First-principles data

compound; system; functional; result
gas-phase ligand exchange Ir(Me-amd)(CO)2 + Zn(C2H5)2 → Ir(C2H5)(CO)2 + Zn(Me-amd)(C2H5); Me-amd: N,N'-dimethylacetamidinate; ωB97X-D3(BJ); "entropy of the singlet-path transition state relative to the isolated reactants at 298 K and 1 bar -199.7 J/(mol K); zero-point contribution to the transition-state enthalpy relative to the separated reactants, singlet path 1.7 kJ mol⁻¹"
ligand-exchange pathway from WHCl5 + BH3 to WH2Cl4 + BH2Cl in the gas phase; -; ωB97X-D3(BJ) (ωB97X-V for some structures); "entropy of the singlet transition state for step 2 of 2 relative to the separated reactants at 298 K and 1 bar -150.9 J/(mol K); ΔE_ZPE (separated reactants → transition state of singlet step 2 of 2) 9.3 kJ mol⁻¹"